Computed values

monoclinic hafnium(IV) oxide (space group No. 14), Hf-site Rh, q = +2, S = 3/2, approximately C1 symmetry by DFT-HSE06 (remark: a lower, rearranged state exists) => spin population summed over all Hf atoms -0.03 electrons, spin population summed over all O atoms 1.89 electrons, spin population summed over all Rh atoms 1.14 electrons